scalar-relativistic Hartree-Fock run on isolated neutral Al–Cl atom pair, head-on impact, CM-frame energies, lowest electronic state obtained (remark: not checked against measurements) finished: apsis of the collision at 1 eV = 1.592 Å, apsis of the collision at 3 eV = 1.529 Å, apsis of the collision at 10 eV = 1.389 Å, apsis of the collision at 30 eV = 1.187 Å, apsis of the collision at 100 eV = 0.882 Å, apsis of the collision at 300 eV = 0.624 Å
scalar-relativistic r2SCAN run on isolated neutral C–Rb atom pair, head-on impact, CM-frame energies, lowest electronic state obtained (remark: not checked against measurements) finished: apsis of the collision at 1 eV = 1.799 Å, apsis of the collision at 3 eV = 1.594 Å, apsis of the collision at 10 eV = 1.324 Å, apsis of the collision at 30 eV = 1.083 Å, apsis of the collision at 100 eV = 0.832 Å, apsis of the collision at 300 eV = 0.598 Å
scalar-relativistic LDA run on isolated neutral Ti–Ti atom pair, head-on impact, CM-frame energies, lowest electronic state obtained (remark: not checked against measurements) finished: apsis of the collision at 1 eV = 1.431 Å, apsis of the collision at 3 eV = 1.386 Å, apsis of the collision at 10 eV = 1.281 Å, apsis of the collision at 30 eV = 1.123 Å, apsis of the collision at 100 eV = 0.900 Å, apsis of the collision at 300 eV = 0.692 Å
scalar-relativistic r2SCAN run on isolated neutral Ar–K atom pair, head-on impact, CM-frame energies, lowest electronic state obtained (remark: not checked against measurements) finished: apsis of the collision at 1 eV = 2.379 Å, apsis of the collision at 3 eV = 2.070 Å, apsis of the collision at 10 eV = 1.717 Å, apsis of the collision at 30 eV = 1.368 Å, apsis of the collision at 100 eV = 0.987 Å, apsis of the collision at 300 eV = 0.724 Å